{"compound": "Ti adatom on W(100)", "method": "r²SCAN+rVV10", "remark": "the slab's magnetism may be an artefact", "shortest interatomic distance to W at the top of the lowest hopping barrier [Å]": 2.34, "Δz from the clean surface's topmost atom, at the saddle point of the hop with the lowest activation energy [Å]": 1.20, "Bader charge at the transition state for the most favourable hop [e]": 0.82, "Hirshfeld spin moment (absolute value) of the diffusing adatom at the top of the lowest hopping barrier [Bohr magnetons]": 0.33}
{"compound": "single bismuth adatom on the clean (001) face of tetragonal W2N isostructural with β-Mo2N", "method": "rev-vdW-DF2", "remark": "the surface is metastable, as it has a lower form", "distance to the closest W atom at the energetically most favorable site [Å]": 2.94, "adatom height at the lowest-energy site, relative to the outermost atom of the clean surface [Å]": 1.85, "atoms-in-molecules (AIM) charge at the lowest-energy site [e]": -0.23, "absolute Hirshfeld spin moment of the adatom at its most stable site [Bohr magnetons]": 0.00}
{"compound": "Ni monomer on the bare WC(0001) surface with W termination", "method": "r²SCAN+rVV10", "distance to the closest W atom at the energetically most favorable site [Å]": 2.44, "adatom height at the lowest-energy site, relative to the outermost atom of the clean surface [Å]": 1.76, "atoms-in-molecules (AIM) charge at the lowest-energy site [e]": -0.37, "absolute Hirshfeld spin moment of the adatom at its most stable site [Bohr magnetons]": 0.00}